First-principles data

HfTi2B4 (Immm)
functional: GGA-PBEsol
volume per atom: 10 Å^3/atom